DFT results

According to DD-r²SCANH, C2H2N6 (P2_1/c, #14) has an excess of the least direct gap over the band gap by DD-r2SCANH of 0.11 eV. According to DD-r²SCANH, Ho3GaS6 (Cmc21) (remark: 4f levels left out) has an excess of the least direct gap over the band gap by DD-r2SCANH of 0.02 eV. At the DD-r²SCANH with spin-orbit coupling level, MgZn2O3 (Cmc2_1, #36) shows an excess of the least direct gap over the band gap by DD-r2SCANH of 0.00 eV. According to DD-r²SCANH with spin-orbit coupling, tetragonal BaTiO3 (P4mm) has an excess of the least direct gap over the band gap by DD-r2SCANH of 0.41 eV. At the DD-r²SCANH with spin-orbit coupling level, K3NaW2O8 (C2/c) shows an excess of the least direct gap over the band gap by DD-r2SCANH of 0.00 eV. At the DD-r²SCANH with spin-orbit coupling level, Rb2Cd2O3 (P21/c) shows an excess of the least direct gap over the band gap by DD-r2SCANH of 0.00 eV. At the DD-r²SCANH with spin-orbit coupling level, Ag3SbS4 (Pmn2_1, #31) shows an excess of the least direct gap over the band gap by DD-r2SCANH of 0.00 eV. According to DD-r²SCANH with spin-orbit coupling, Tl2GeSe3 (P-1, #2) has an excess of the least direct gap over the band gap by DD-r2SCANH of 0.16 eV. According to DD-r²SCANH with spin-orbit coupling, HgCd2O3 (R-3m) has an excess of the least direct gap over the band gap by DD-r2SCANH of 0.17 eV. According to DD-r²SCANH with spin-orbit coupling, CaCdHf2O6 (R3, #146) has an excess of the least direct gap over the band gap by DD-r2SCANH of 0.11 eV. According to DD-r²SCANH, ordered Sc0.5Al0.5N (Pna2_1, #33) has an excess of the least direct gap over the band gap by DD-r2SCANH of 0.03 eV. According to DD-r²SCANH with spin-orbit coupling, weberite-type La3TaO7 has an excess of the least direct gap over the band gap by DD-r2SCANH of 0.08 eV. According to DD-r²SCANH, fergusonite SmNbO4 (remark: 4f levels left out) has an excess of the least direct gap over the band gap by DD-r2SCANH of 0.16 eV. At the DD-r²SCANH with spin-orbit coupling level, BaHf(BO3)2 (R-3c, #167) shows an excess of the least direct gap over the band gap by DD-r2SCANH of 0.00 eV. At the DD-r²SCANH with spin-orbit coupling level, K4Zr5O12 (P-3m1, #164) shows an excess of the least direct gap over the band gap by DD-r2SCANH of 0.00 eV.